Compound, Space group, System, Theory, CBM effective mass [mₑ]
cubic CdSeO4, "F-43m, No. 216", at 1.5 gigapascals, LDA, 0.35